First-principles data

At the r²SCAN level, rhombohedral lithium metaniobate [R3c] (LiNbO$_{3}$-type phase, under pure shear stress on (01$\bar{1}$2) along [01$\bar{1}$$\bar{1}$]) shows a length of the most stretched Li–O bond at 0% shear strain of 2.238 Å, a length of the most stretched Li–O bond at 1.4% shear strain of 2.248 Å, a length of the most stretched Li–O bond at 3.5% shear strain of 2.261 Å, a length of the most stretched Li–O bond at 7% shear strain of 2.281 Å, a length of the most stretched Li–O bond at 10.5% shear strain of 2.329 Å and a length of the most stretched Li–O bond at 12.2% shear strain of 2.370 Å. According to r²SCAN, rhombohedral lithium metatantalate [R3c] (structure type LiNbO$_{3}$, compressive load ∥ [10$\bar{1}$0], other σ$_{ij}$ = 0) has a separation of the lithium–oxygen neighbours most extended by the load at 0% applied compressive strain of 2.034 Å, a separation of the lithium–oxygen neighbours most extended by the load at 0.8% applied compressive strain of 2.033 Å, a separation of the lithium–oxygen neighbours most extended by the load at 2% applied compressive strain of 2.029 Å, a separation of the lithium–oxygen neighbours most extended by the load at 4% applied compressive strain of 2.024 Å, a separation of the lithium–oxygen neighbours most extended by the load at 6% applied compressive strain of 2.023 Å and a separation of the lithium–oxygen neighbours most extended by the load at 8% applied compressive strain of 2.025 Å.